Q: What does RPBE give for a (11-20)-oriented Zn3SeTe2 surface (space group P3m1, #156) (4.2 Å film)?
A: The ionisation energy is 5.33 eV.

Task: estimate the GGA-PBEsol result for Cu substituting for Cr in Sr3CrN3 (space group P63/m) (1 in 4).
Answer: average DOS within approximately ±0.4 eV of the Fermi level 0.237 states/eV per atom, spin polarisation near the Fermi level 3.47 %, total magnetic moment per cell 1.051 μB and maximum local spin moment 0.060 μB

Q: What does PET-OMat-S (machine-learned potential) give for Zn substituting for Al in Nb2AlC MAX phase (space group P63/mmc) (1 in 8)?
A: The substitution energy is 0.65 eV.

Task: estimate the GGA-PBEsol result for the (11-20) surface of Ga4AlAs5 (space group Cm) (8.1 Å film).
Answer: ionisation energy 5.07 eV

Q: What does r²SCAN give for a neutral Pd vacancy in FePd (space group P63/mmc) (36-atom cell)?
A: The average DOS within approximately ±0.4 eV of the Fermi level is 0.854 states/eV per atom, the spin polarisation near the Fermi level is -68.94 %, the total magnetic moment per cell is 61.48 μB and the maximum local spin moment is 3.163 μB.

Q: What does PBE+D3(BJ) give for a Sb substitutional on Mg (Sb_Mg) in H4MgZnO4 (space group C2/m, #12) (1 in 4)?
A: The lattice parameter along the a axis is 10.76 angstrom, the cell length b is 3.325 angstrom, the unit cell dimension c is 5.690 angstrom, the mean distance between the dopant and its 6 nearest neighbours is 2.367 angstrom and the per-atom volume change ΔV/V_0 is 7.432 %.

Q: What does PBE0@PBE give for a (100) thin film of BaHCl (about 9 Å thick, with Pb for the outermost Ba)?
A: The theoretical lowest direct band-gap energy E_dir is 3.741 eV.

Task: estimate the DFT-LDA result for a (0001)-oriented Pt2Ni surface (space group P-3m1, #164) (19.4 Å film).
Answer: net magnetic moment μ 0.43 μB per atom